Calculated properties

DFT (PBEsol) predicts that randomly distributed substitutional Pd on Ru sites in Ru (space group P6$_{3}$/mmc, No. 194) (concentration of 3.1 per 100 host sites) has a typical Pd–Pd nearest-neighbor distance of 3.71 Å, a typical shortest Pd–Ru distance for each Pd atom of 2.65 Å and a typical Ru–Ru nearest-neighbor distance of 2.61 Å.